DFT results

crystal, symmetry, functional, average volume per atom [Å3/atom]
CaLaCuGaO5, #8, DFT (r2SCAN), 13.0
Li4Ge9O20, C2, DFT (r2SCAN), 11.2
Ba4SrTe5, #139, r²SCAN+rVV10, 42.0
C16H14BrCuN2O, #2, r²SCAN+rVV10, 10.1
Hg2TeO4, #15, r²SCAN+rVV10, 16.5
KMgTiCl6, #15, r²SCAN+U+rVV10, 26.6
PbRhH2F8, C2/m, r²SCAN+rVV10, 12.6
C12H16Br2O2, P-1, r²SCAN+rVV10, 9.4
LiPr(CO3)2, #15, DFT (r2SCAN), 11.1
C14H28Co3N6O20P4, #2, r²SCAN+rVV10, 9.0
NaAgF3, #14, DFT (r2SCAN), 14.0
CsHgRhCl6, #149, r²SCAN+rVV10, 31.6
AgHfGe2O7, #5, DFT (r2SCAN), 13.2
K3MoO(SH)S3, #31, r²SCAN+rVV10, 24.1
NaCuPaSe3, Cmcm, DFT (r2SCAN), 24.8
CaIr2Ga9, P6/mmm, DFT (r2SCAN), 18.3